DFT results

compound & case & theory & remark & ¹⁷O C_Q [MHz] \\
\hline
amorphous InGaZnO4 of low density (5.24 g/cm³) & O atom (bonded to 1 In, 1 Ga and 1 Zn; 3.14 Å from the defect) at interstitial H (charge +1; as a hydroxyl; nearest metals Ga at 2.4 Å, In at 2.6 Å, Zn at 3.2 Å, Zn at 3.4 Å and Ga at 3.8 Å) & LAK on r2SCAN geometries & such values missed their lab check; a learned potential made the glass; the structure isn't a minimum in HSE06 & 3.79 \\